Simulation summary

Task: estimate the DFT-HSE06 result for a Si dangling bond (backed by three Si) with added H near the interface of SiO2 on Si0.75Ge0.25(001) strained to Si (0.8 Å into the Si0.75Ge0.25 from interface 2) (remark: one site in one model; a lower structure may be missing; this method missed its lab check).
Answer: binding energy of H relative to an interstitial H 8.3 Å into the Si<sub>0.75</sub>Ge<sub>0.25</sub>, E<sub>F</sub> at the VBM of Si<sub>0.75</sub>Ge<sub>0.25</sub> (positive = bound) 2.20 eV, binding energy of H (positive for bound) referenced to the H interstitial 8.3 Å deep in Si<sub>0.75</sub>Ge<sub>0.25</sub>, E<sub>F</sub> at midgap of Si<sub>0.75</sub>Ge<sub>0.25</sub> 2.65 eV and H binding energy, interstitial reference 8.3 Å into the Si<sub>0.75</sub>Ge<sub>0.25</sub> (positive = bound), n-type limit with E<sub>F</sub> at the Si<sub>0.75</sub>Ge<sub>0.25</sub> CBM 1.96 eV